Simulation summary

crystal  space group  method  ⟨m$_{h}$*⟩ [m_0]
Ra2PrInTe5  Cmc21  r2SCAN+rVV10, without spin-orbit coupling, averaged at 300 K  0.67
Bi12RuO20  I23  r2SCAN, averaged at 300 K, over all directions  7.65